Formula & System & Theory & Remark & Result \\
\hline
a-InGaO (In:Ga = 2:1) & In atom (bonded to 5 O at 2.10 to 2.28 Å), no defects, quench #8 & LAK on r2SCAN geometries & such values missed their lab check, which had only other elements; a learned potential made the glass; the sign means little, as η is near 1 & quadrupole coupling C_Q of ¹¹⁵In -150 MHz \\
amorphous In-Ga-Zn-O (In:Ga:Zn = 3:2:1) & In atom (bonded to 6 O; 3.25 Å from the defect) at interstitial H (charge -1; as a hydroxyl; nearest metals Ga at 2.3 Å, Ga at 2.5 Å, In at 2.6 Å, In at 3.1 Å and In at 3.2 Å) & r2SCAN & such values missed their lab check, which had only other elements; a learned potential made the glass; metals trap two of the electrons, and in HSE06 such forms are almost never as stable as charge +1; includes a lasting rearrangement of the glass & quadrupole coupling C_Q of ¹¹⁵In 249 MHz; field-gradient asymmetry η 0.47 \\
a-In2O3 & In atom (bonded to 6 O; 3.95 Å from the defect) at an O vacancy holding one H (charge +1; as H on metal; the missing O was bonded to 4 In; nearest metals In at 2.0 Å, In at 2.3 Å, In at 2.4 Å, In at 2.8 Å and In at 4.0 Å) & r2SCAN & such values missed their lab check, which had only other elements; a learned potential made the glass & quadrupole coupling C_Q of ¹¹⁵In -154 MHz; field-gradient asymmetry η 0.78 \\
a-InGaO (In:Ga = 1:1) & In atom (bonded to 5 O; 3.34 Å from the defect) at an O vacancy holding two H (charge 0; as two H on metals; the missing O was bonded to 2 In and 1 Ga; nearest metals Ga at 1.7 Å, In at 2.2 Å, In at 2.2 Å, In at 3.6 Å and Ga at 3.7 Å) & HSE06 on r2SCAN geometries & such values missed their lab check, which had only other elements; a learned potential made the glass & quadrupole coupling C_Q of ¹¹⁵In 166 MHz \\
melt-quenched amorphous InGaZnO4 (quench rate 3 K/ps) & In atom (bonded to 5 O at 2.10 to 2.18 Å), no defects, quench #6 & LAK on r2SCAN geometries & such values missed their lab check, which had only other elements; a learned potential made the glass & quadrupole coupling C_Q of ¹¹⁵In 313 MHz \\
amorphous In-Ga-Zn-O (In:Ga:Zn = 4:1:1) & In atom (bonded to 6 O; 3.51 Å from the defect) at an O vacancy (charge +2; the missing O was bonded to 2 In and 1 Ga; nearest metals In at 2.5 Å, Ga at 2.6 Å, In at 2.6 Å, In at 3.2 Å and In at 3.5 Å) & LAK on r2SCAN geometries & such values missed their lab check, which had only other elements; a learned potential made the glass & quadrupole coupling C_Q of ¹¹⁵In 92 MHz \\
amorphous In-Ga-Zn oxide (In:Ga:Zn = 2:1:2) & In atom (neighbours O at 2.04, 2.06, 2.18, 2.19 and 2.22 Å; nearest metal Zn at 3.12 Å; 2.68 Å from the defect) at interstitial H (charge +1; as a hydroxyl; nearest metals Zn at 2.5 Å, In at 2.7 Å, Zn at 2.7 Å, In at 2.8 Å and In at 3.5 Å) & r2SCAN & such values missed their lab check, which had only other elements; a learned potential made the glass; includes a lasting rearrangement of the glass & quadrupole coupling C_Q of ¹¹⁵In -223 MHz; field-gradient asymmetry η 0.27 \\
a-InZnO (In:Zn = 5:1) & In atom (bonded to 5 O; 2.68 Å from the defect) at interstitial H (charge +1; as a hydroxyl; nearest metals In at 2.6 Å, In at 2.7 Å, In at 2.7 Å, In at 2.8 Å and In at 2.8 Å) & LAK on r2SCAN geometries & such values missed their lab check, which had only other elements; a learned potential made the glass & quadrupole coupling C_Q of ¹¹⁵In 166 MHz \\
amorphous In-Ga-Zn-O (In:Ga:Zn = 10:1:1) & In atom (bonded to 5 O; to 6 O without the defect; 2.79 Å from the defect) at an O vacancy with one H 2.1 Å away (charge -1; as H on metal; the missing O was bonded to 3 In and 1 Zn; the metals nearest to the vacant site are In at 1.6 Å, In at 1.8 Å, Zn at 2.4 Å, In at 2.8 Å and In at 3.5 Å) & HSE06 on r2SCAN geometries & such values missed their lab check, which had only other elements; a learned potential made the glass; it may ionize in a larger cell; metals trap two of the electrons, and in HSE06 such forms are almost never as stable as charge +1 & quadrupole coupling C_Q of ¹¹⁵In -325 MHz \\
amorphous In-Ga oxide (In:Ga = 3:1) & In atom (bonded to 6 O; 3.17 Å from the defect) at interstitial H (charge +1; as a hydroxyl; nearest metals Ga at 2.4 Å, In at 2.6 Å, In at 2.7 Å, In at 2.9 Å and In at 3.1 Å) & r2SCAN & such values missed their lab check, which had only other elements; a learned potential made the glass & quadrupole coupling C_Q of ¹¹⁵In 150 MHz; field-gradient asymmetry η 0.34 \\
a-InZnO (In:Zn = 1:1) & In atom (bonded to 6 O at 2.11 to 2.29 Å), no defects, quench #6 & r2SCAN with semicore states & such values missed their lab check, which had only other elements; a learned potential made the glass & quadrupole coupling C_Q of ¹¹⁵In 94 MHz \\
amorphous In-Ga-Zn-O (In:Ga:Zn = 3:1:1) & In atom (bonded to 5 O at 2.13 to 2.16 Å), no defects, quench #6 & LAK on r2SCAN geometries & such values missed their lab check, which had only other elements; a learned potential made the glass & quadrupole coupling C_Q of ¹¹⁵In 214 MHz \\
amorphous In-Ga-Zn-O (In:Ga:Zn = 5:1:6) & In atom (bonded to 6 O; 3.46 Å from the defect) at interstitial H (charge -1; as H on metal; nearest metals Zn at 1.6 Å, In at 2.6 Å, Zn at 2.7 Å, Ga at 3.1 Å and Zn at 3.1 Å) & LAK on r2SCAN geometries & such values missed their lab check, which had only other elements; a learned potential made the glass; usually not the lowest form at this charge; includes a lasting rearrangement of the glass & quadrupole coupling C_Q of ¹¹⁵In -313 MHz \\
a-InZnO (In:Zn = 1:5) & In atom (bonded to 5 O; 3.35 Å from the defect) at an O vacancy holding one H (charge +1; as H on metal; the missing O was bonded to 4 Zn; nearest metals Zn at 1.9 Å, Zn at 2.0 Å, Zn at 2.2 Å, Zn at 2.3 Å and Zn at 2.7 Å) & r2SCAN & such values missed their lab check, which had only other elements; a learned potential made the glass & quadrupole coupling C_Q of ¹¹⁵In -159 MHz; field-gradient asymmetry η 0.78 \\
amorphous In-Ga-Zn-O (In:Ga:Zn = 2:3:1) & In atom (bonded to 6 O at 2.08 to 2.47 Å), no defects, quench #3 & LAK on r2SCAN geometries & such values missed their lab check, which had only other elements; a learned potential made the glass & quadrupole coupling C_Q of ¹¹⁵In -85 MHz \\
a-InZnO (In:Zn = 2:1) & In atom (bonded to 5 O; 3.22 Å from the defect) at interstitial H (charge +1; as a hydroxyl; nearest metals Zn at 2.3 Å, In at 2.6 Å, In at 2.7 Å, In at 2.7 Å and In at 2.8 Å) & LAK on r2SCAN geometries & such values missed their lab check, which had only other elements; a learned potential made the glass; the structure isn't a minimum in HSE06 & quadrupole coupling C_Q of ¹¹⁵In -141 MHz \\